Calculated properties

r²SCAN+rVV10 predicts that the reaction SiH2CH3* → SiH2* + CH3* (decomposition of an adsorbed fragment; the group's CH3 moves to a surface Si atom that is three or more bonds from its site, and its Si atom bonds to a surface Ge atom that is two bonds from its site) at the two atoms of one dimer (Si-SiH2CH3 and Si-H) on otherwise clean Si₀.₅Ge₀.₅(001)(2×1) of an unrelaxed epilayer lattice-locked to silicon, −2.0% biaxial strain (surface cell area 2.36 nm²) (remark: not checked against measurements; one random arrangement of the alloy) has an energy of reaction to the product, lowest-energy site found of -0.67 eV. r²SCAN+rVV10 predicts that a T-phase (P42/nmc) HfO₂ (001) film with 6 layers of metal ions and vacuum on both sides (bare slab, Miller indices for a 3.6 × 3.6 × 5.2 Å cell) (remark: not checked against measurements; the k-mesh can miss a band edge) has an Eea relative to the bulk conduction-band edge (mean of both sides) of 3.14 eV. LAK on r²SCAN geometries predicts that a Ga atom (bonded to 4 O; to 5 O without the defect; 3.67 Å from the defect) at interstitial H (charge +1; as a hydroxyl; nearest metals Zn at 2.4 Å, Zn at 2.4 Å, Zn at 2.5 Å, Ga at 2.6 Å and Ga at 2.7 Å) in amorphous Ga-Zn oxide (Ga:Zn = 1:1) (remark: such values missed their lab check; a learned potential made the glass; includes a lasting rearrangement of the glass) has a ⁷¹Ga quadrupole coupling constant (C_Q) of 11.0 MHz. PBEsol predicts that the bcc Mo(110)/melt-quenched MoO₃/bcc Mo(110) junction with a MoO₃ thickness of about 7 Å (ground state among 3 small samples only, first-named layer at the bottom, close-packed rows parallel across the stack) (remark: the same calculation in r2SCAN missed its lab check; a learned potential made the glass; the film has reacted with the leads) has a rigid-separation work at the weakest cleavage plane of 2.77 J/m2, a relaxed separation work at the cut weakest under rigid separation of 0.94 J/m2, a rigid W_sep at the lower Mo/MoO₃ interface of 7.58 J/m2 and a rigid-cut work of separation, MoO₃/upper Mo of 9.37 J/m2. PBEsol predicts that LuNiGa (Pnma, No. 62) (r2SCAN-optimized geometry with lattice parameters b < a < c) has a ballistic conductance per unit area across the (111) plane of 0.568 ×10¹⁵ S/m². HISS predicts that Al_In-H complex near the a-HfO₂/a-In₃GaZn₂O₈ interface (depth in a-In₃GaZn₂O₈ = 6.9 Å, relative to interface 1) (remark: one site in one model; shallow levels aren't counted) has a stable charge q between the valence and conduction band edges of a-In₃GaZn₂O₈ of 1 e. ωB97M-V//ωB97X-D3(BJ) predicts that gaseous TiHCl (name: chlorohydridotitanium) has a spin multiplicity of the ground state of 3. LAK on r²SCAN geometries predicts that an O atom (bonded to 1 In and 3 Ga; 2.55 Å from the defect) at an O vacancy holding two H (charge 0; as two H on metals; the missing O was bonded to 3 In and 1 Zn; nearest metals Zn at 1.9 Å, In at 2.2 Å, In at 2.2 Å, In at 2.3 Å and Ga at 3.1 Å) in a-InGaZnO₄ model prepared by cooling at 3 K/ps (remark: such values missed their lab check; a learned potential made the glass) has a ¹⁷O C_Q of 2.36 MHz. r²SCAN+rVV10 gives the reaction Mo(PhEt)2 → Mo(PhEt)* + PhEt* (Mo(PhEt)2 = bis(ethylbenzene)molybdenum) at a full inhibitor layer of butanal (bound by butanal → C4H7O* + ½ H2; 5.6 per nm²), less one molecule per cell, on TiN (100), bare (1.78 nm² surface unit cell) (remark: not checked against measurements; from a constrained structure, not a true saddle) a saddle-point energy relative to the isolated reactants of 7.54 eV, a surface reaction barrier starting from the adsorbed state of 8.46 eV and an ETS(inhibited) − ETS(uninhibited), each at its best site of 7.56 eV. PBEsol predicts that the v_Ag defect in elemental silver (Ag) (remark: this method missed its lab check) has a ΔE^f (hydrostatic, ΔV/V0 = -1.5%) of -62 meV, a ΔE^f (hydrostatic, ΔV/V0 = +1.5%) of 54 meV, a formation energy shift under -2% in-plane biaxial strain on (111) of -104 meV, a formation energy shift under +2% in-plane biaxial strain on (111) of 80 meV, a formation energy relative to the unstrained crystal at -1% strain under [100] uniaxial stress of -7 meV and a formation energy relative to the unstrained crystal at +1% strain under [100] uniaxial stress of 5 meV. r²SCAN+rVV10 gives pseudomorphic Rh on V(100) (1 monolayer) (remark: the slab's magnetism may be an artefact) a surface work function of 4.34 eV, a minimum interatomic distance between the first monolayer and substrate V of 2.47 angstrom, a QTAIM (Bader) charge per atom of the first layer of -0.86 e, an absolute Hirshfeld spin moment per atom of the top layer of 0.00 Bohr magnetons and a surface d-band center vs. EF, top layer of -2.12 eV. PBE0-D4//rev-vdW-DF2 predicts that the sublimation Hf2(dmap)2(OiPr)6(s) → Hf2(dmap)2(OiPr)6(g) (ordered P-1 representation of a disordered molecular crystal, 2-formula-unit primitive cell, hypothetically packed as in the analogous Zr compound) (remark: the same calculation in rev-vdW-DF2 missed its lab check on differences between like compounds) has a magnitude of the static lattice energy (vibrations neglected) of 128.8 kJ/mol, a ΔH_subl at 298 K (est., static energy less 2RT) of 123.9 kJ/mol and a D4 dispersion correction to the static sublimation energy of 158.9 kJ/mol. ωB97X-D3(BJ) predicts that the gas-phase reaction Hf(CH3O)(MeCp)2(CH3) + cyclo[NHSiH2NHSiH2] → Hf(NHSiH2NHSiH2OCH3)(MeCp)2(CH3) (second reactant: a molecular model of a silazane ring of two Si; surface modeled: silicon nitride) has a q_Hirshfeld(Hf) in the product of 0.55 e and a Hirshfeld atomic charge of the silicon at the reaction centre in the product of 0.41 e. transition-state theory on r²SCAN+rVV10 predicts that one CO molecule in hydrogenated amorphous carbon (a-C:H, 36 at.% H, C₉₆H₅₄ cell) (remark: not checked against measurements; the glass is a bond-switching model; for the intact gas, which may also react with the glass; uncertain by an order of magnitude or more; a real film may be far more permeable; in some cells a lower path may be missing) has a log10 permeability in mol/(m s Pa) at 25 °C (dilute-gas limit, median of 5 cells) of -44.3, a log10 permeability in mol/(m s Pa) at 200 °C (dilute-gas limit, median of 5 cells) of -33.7 and a log10 permeability in mol/(m s Pa) at 400 °C (dilute-gas limit, median of 5 cells) of -28.2. transition-state theory on rev-vdW-DF2//r²SCAN+rVV10 gives the reaction RuCpEt(CO)2 → C9H9O2Ru* + H* (by C-H scission; RuCpEt(CO)2 = dicarbonyl(cyclopentadienyl)(ethyl)ruthenium) at a full inhibitor layer of (dimethylamino)trimethylsilane (bound by SiMe3(NMe2) → SiC5H14N* + ½ H2; 1.9 per nm²) on bare Ru(0001) (1.57 nm² cell, gas at 10 Pa) (remark: not checked against measurements; an unconfirmed saddle; the inhibitors move aside, over an unknown barrier; with estimated vibrations) a lg(k/s⁻¹) for the reaction starting from the adsorbed state, 250 °C of 3.3. LAK with a full core hole on r²SCAN geometries predicts that an O atom (neighbours Ga at 1.83 Å (which has 4 O), Zn at 1.92 Å (4 O), In at 2.12 Å (5 O)) in amorphous In-Ga-Zn oxide (In:Ga:Zn = 5:1:3) (defect-free, quenched sample 2, 1 eV broadening, energy scale calibrated to ZnO's measured peak) (remark: not checked against measurements; a learned potential made the glass) has an O K-edge XANES peak height (absolute cross section, peak 1 of 3) of 1.09 Mb, a cross section at the 2nd of 3 maxima in the O K-edge NEXAFS of 0.91 Mb and an O K-edge XAS peak height (absolute cross section, 3rd of 3 peaks) of 0.37 Mb.